formula; symmetry; method; calculated direct gap E_g^dir [eV]; calculated band-gap energy (incl. SOC) [eV]
V3NbO10; P-4m2, #115; HSE06 hybrid DFT; 2.61; 2.61